DFT results

C5H6N2O4 in P-1, 3 GPa
functional: r2SCAN+D3(BJ)
theoretical electronic band gap: 3.5 eV

Y7Ni2TeSe in Imm2, -0.5% [001] uniaxial strain
functional: hybrid DFT (HSE06)
volume per atom: 26 A^3/atom

Fr2PdF5 in P4/mmm
functional: DFT (r2SCAN)
volume per atom: 23 A^3/atom

GdOH in R-3m, +3% equibiaxial strain in (0001)
functional: DFT-PBEsol
net magnetic moment μ: 2.3 μB per atom

CdClI in C2/m
functional: PBEsol+D3(BJ)
electron effective mass: 0.25 mₑ

Li2CaZrAs4 in P4mm, -0.75% biaxial strain in the (110) plane
functional: DFT (r2SCAN)
lattice parameter a: 3.792 angstrom
unit cell dimension c: 10.51 angstrom
mass per unit volume: 4.889 g/cm^3
mean nearest-neighbour distance: 2.667 angstrom
shortest Ca nearest-neighbour distance: 2.976 angstrom
longest Ca–neighbour distance in the first coordination sphere: 3.168 angstrom

Zn2TiO4 in P4322, +0.75% biaxial strain in the (001) plane
functional: DFT (r2SCAN)
theoretical smallest valence-to-conduction band gap at the same k-point: 2.819 eV
experiment: unstrained Zn2TiO4 (cubic inverse spinel, Fd-3m): optical gap 3.56 eV (direct Tauc plot, phase assigned within multiphase powder, diffuse reflectance Tauc plot)

Pb2ScBiSn2O9 in Cmmm
functional: DFT-PBEsol
50th-percentile optical transition energy: 5.311 eV